First-principles data

| Formula | Space group | System | Theory | Remark | Result |
|---|---|---|---|---|---|
| IGZO | P2/m | Sb incorporated on the Ga sublattice (Sb_Ga), Ga and Zn ordered in rows, charge +1, spin 1/2, about Cs symmetry, nucleus: O with 1 Ga at 1.91 Å, 2 Zn at 2.06 Å and 1 Sb at 2.15 Å, 2.15 Å from the atom with the most spin | HSE06 | this charge is never the stable one | principal ¹⁷O hyperfine value (smallest in size) -62.1 MHz; principal ¹⁷O hyperfine value (middle in size) -62.2 MHz; principal ¹⁷O hyperfine value (largest in size) -93.5 MHz; core-polarization part of the isotropic ¹⁷O hyperfine coupling 7.38 MHz |
| α-cristobalite SiO2(101) with 4.9 Q3 silanols (single Si-OH) per nm² | - | reaction O-Ru(EtCp)* + O3 → O-Ru(EtCpO3)* (oxidant's insertion; following O-H* + Ru(EtCp)(dmpd) → O-Ru(EtCp)* + Hdmpd; the grafted Ru is bonded to one O and one OH of the surface; dmpd = 2,4-dimethylpentadienyl), 1.63 nm² surface cell | RPBE//r²SCAN+rVV10 | not checked against measurements | reaction energy (from the separated reactants to the product) -0.14 eV |